PrZn5 in P6/mmm; r²SCAN; incompressibility: 86 GPa
CuGa₂AsTe₂ in No. 119; r2SCAN+rVV10; incompressibility: 63 GPa